Q: What does rev-vdW-DF2 give for an ordered monolayer of the phosphonic acid C12H11O3P (R-PO(OH)2 → RPO3H* + ½ H2, R = biphenyl-4-yl) on pristine Cu(111) (packing density 5.21 molecules/nm², 2 per supercell) (remark: not checked against measurements)?
A: The reaction energy per molecule relative to the uncoated surface and gas-phase molecules (negative = favorable) is -1.23 eV, the SAM formation energy per area vs the unfunctionalized surface and gas-phase precursor (favorable when negative) is -6.4 eV/nm² and the Φ$_{bare}$ is 5.07 eV.

Q: What does optB88-vdW on rev-vdW-DF2 geometries give for an ordered monolayer of the sulfonic acid C18H38O3S (R-SO3H → RSO3* + H*, R = octadecyl, H* on a surface anion) on bare anatase TiO$_{2}$(101) slab (packing density 3.45 molecules/nm², 2 per supercell) (remark: not checked against measurements)?
A: The reaction energy per molecule relative to the uncoated surface and gas-phase molecules (negative = favorable) is -3.95 eV.

Q: What does optB88-vdW on rev-vdW-DF2 geometries give for an ordered monolayer of the carboxylic acid C9H18O2 (R-COOH → RCOO* + H*, R = octyl, H* on a surface anion) on clean (111) facet of Cu$_{2}$O (packing density 4.84 molecules/nm², 3 per supercell) (remark: not checked against measurements; a non-stoichiometric surface may be more stable; not every molecule is bonded to the surface; protons moved, so the layer isn't quite the equation's product; includes a rearrangement of the surface)?
A: The reaction energy per molecule relative to the uncoated surface and gas-phase molecules (negative = favorable) is -2.26 eV.

Q: What does r2SCAN+rVV10 on rev-vdW-DF2 geometries give for an ordered monolayer of the thiol C11H24S (R-SH → RS* + H*, R = undecyl, H* on a surface anion) on clean alpha-Al$_{2}$O$_{3}$ (0001) (packing density 3.41 molecules/nm², 2 per supercell) (remark: not checked against measurements)?
A: The reaction energy per molecule relative to the uncoated surface and gas-phase molecules (negative = favorable) is -2.31 eV.

Q: What does r2SCAN+rVV10 on rev-vdW-DF2 geometries give for an ordered monolayer of the thiol C11H24OS (R-SH → RS* + H*, R = 11-hydroxyundecyl, H* on a surface anion) on pristine (001) facet of monoclinic-phase HfO$_{2}$ (packing density 2.53 molecules/nm², 2 per supercell) (remark: not checked against measurements; includes a rearrangement of the surface)?
A: The reaction energy per molecule relative to the uncoated surface and gas-phase molecules (negative = favorable) is -2.69 eV.

Task: estimate the BEEF-vdW on rev-vdW-DF2 geometries result for an ordered monolayer of the phosphonic acid C12H11O3P (R-PO(OH)2 → RPO3H* + ½ H2, R = biphenyl-4-yl) on bare Mo(110) (4.09 molecules per nm², 2 per cell) (remark: not checked against measurements).
Answer: reaction energy per molecule relative to the uncoated surface and gas-phase molecules (negative = favorable) -2.77 eV and Φ$_{bare}$ 4.80 eV

Q: What does optB88-vdW on rev-vdW-DF2 geometries give for an ordered monolayer of the alcohol C12H26O (R-OH → RO* + ½ H2, R = dodecyl) on pristine W(110) (packing density 3.54 molecules/nm², 1 per supercell) (remark: not checked against measurements)?
A: The reaction energy per molecule relative to the uncoated surface and gas-phase molecules (negative = favorable) is -2.94 eV.

Q: What does rev-vdW-DF2 give for an ordered monolayer of the silanetriol C6H8O3Si (O-H* + R-Si(OH)3 → O-Si(OH)2R* + H2O, R = phenyl) on OH-terminated α-quartz SiO$_{2}$(0001) with 9.7 geminal OH groups per nm² (packing density 4.87 molecules/nm², 2 per supercell) (remark: not checked against measurements; the silanes aren't cross-linked; includes a rearrangement of the surface)?
A: The reaction energy per molecule relative to the uncoated surface and gas-phase molecules (negative = favorable) is -0.75 eV and the SAM formation energy per area vs the unfunctionalized surface and gas-phase precursor (favorable when negative) is -3.6 eV/nm².